DFT results

Si₃Ge (space group P-4m2) in which V replaces 2.08% of the Si atoms (7.5×10²⁰ cm⁻³), ordered alloy, periodic array of neutral dopants, site beside 2 Si and 2 Ge, at the undoped r2SCAN lattice, site symmetry mm2, no spin-orbit coupling by HSE06 on r2SCAN geometries (remark: not checked against measurements; another form is close in energy, and other methods may prefer it) -> V d-band center (majority spin, in the conduction band) relative to the valence band maximum 1.34 eV, low-energy edge of the majority-spin vanadium d level in the conduction band, referenced to the valence band top 0.98 eV, top of the vanadium d level, majority spin, in the conduction band, above the valence band edge 1.82 eV, occupancy of the V d level in the conduction band, majority spin 0.0 %, PDOS weight on V of the majority-spin V-d conduction-band level 57 %